Simulation summary

zinc disulfide (ZnS2) [P63/mmc, no. 194], scheme: MBD-FI, parts: layers by HSE06+MBD-FI (on r2SCAN+rVV10's structures, with its gain from restacking) => HSE06+MBD-FI exfoliation energy 19.8 meV/Å^2
2H-tungsten disulfide, scheme: MBD-FI, parts: layers by HSE06+MBD-FI (on r2SCAN+rVV10's structures) => HSE06+MBD-FI exfoliation energy 18.7 meV/Å^2